Calculated properties

Q: What does r2SCAN+rVV10 give for planar-constrained hexagonal h-AlN with 12.5% of the cations replaced by Sr and 12.5% by Ti (stress-free, one quasi-random Al36Sr6Ti6N48 cell) (remark: not checked against measurements)?
A: The total energy relative to the wurtzite structure is 214.8 meV per formula unit.

Task: estimate the r2SCAN+rVV10 result for rock salt AlN with Mg on 12.5% of the cation sites and W on 4.17% of the cation sites (stress-free, one quasi-random Al40Mg6W2N48 cell) (remark: this method missed its lab check).
Answer: total energy relative to the wurtzite structure 177.3 meV per formula unit

Q: What does HSE06 on r2SCAN+rVV10 geometries give for zb-BeO:Zn with Zn on 4.17% of cation sites (stress-free, one quasi-random Be46Zn2O48 cell) (remark: not checked against measurements)?
A: The total energy relative to the wurtzite structure is 15.2 meV per formula unit.

Task: estimate the r2SCAN+rVV10 result for (Zn, O)-codoped zb-AlN (Zn on 4.17% of cation sites, O on 4.17% of anion sites) (stress-free, one quasi-random Al46Zn2N46O2 cell) (remark: not checked against measurements).
Answer: total energy relative to the wurtzite structure 43.7 meV per formula unit

Q: What does HSE06 on r2SCAN+rVV10 geometries give for ZB Zn0.67Mg0.33O containing indium dopants on 12.5% of cation sites and compensating cation vacancies at a site fraction of 6.25% (stress-free, one quasi-random Zn23Mg16In6O48 cell) (remark: not checked against measurements)?
A: The total energy relative to the wurtzite structure is 44.5 meV per formula unit.

Q: What does DFT-LDA give for zinc blende AlN with Zn on 8.33% of the cation sites and Ge on 8.33% of the cation sites (stress-free, one quasi-random Al40Zn4Ge4N48 cell) (remark: not checked against measurements)?
A: The total energy relative to the wurtzite structure is 13.1 meV per formula unit.

Task: estimate the DFT (PBEsol) result for cubic rocksalt (B1) AlN with 16.7% yttrium substitution on the cation sublattice (stress-free, one quasi-random Al40Y8N48 cell) (remark: the same calculation in r2SCAN+rVV10 missed its lab check).
Answer: total energy relative to the wurtzite structure 231.2 meV per formula unit

Task: estimate the r2SCAN+rVV10 result for Li/Si co-doped rocksalt GaN with 8.33% Li and 16.7% Si on the cation sites (stress-free, one quasi-random Ga36Si8Li4N48 cell) (remark: this method missed its lab check).
Answer: total energy relative to the wurtzite structure 761.5 meV per formula unit